Formula	Space group	Method	Result	expt.
Sc3Se4	#139	r2SCAN	shear elastic modulus 50 GPa; Young's modulus E 122 GPa	-
stibnite Sb2S3	#62	r²SCAN+rVV10	calculated direct gap Eg^dir 1.59 eV	smallest direct gap = 1.72 eV (single crystal, optical absorption)